DFT results

- IrRuPt2O8 (Immm): DFT (LDA) (remark: doubtful: it includes the strain energy of another functional's geometry) excess enthalpy over a mechanical mixture of Cmmm RuPtO4 and Cmmm IrPtO4 1.524 meV/atom